Calculated properties

zinc blende GaAs, Ag_Ga, charge -1, spin 1/2, about C1 symmetry, nucleus: As with 3 Ga at 2.40 to 2.43 Å and 1 Ag at 2.51 Å, 4.09 Å from the atom with the most spin | PBEsol on HSE06 geometries (remark: sensitive to the k-mesh; the isotropic part lacks core polarization; in a test radical the isotropic part was over 25% off the all-electron value) | A_iso(⁷⁵As): 16.8 MHz | axial hyperfine interaction parameter b for ⁷⁵As (where A∥ = a + 2b): 17.6 MHz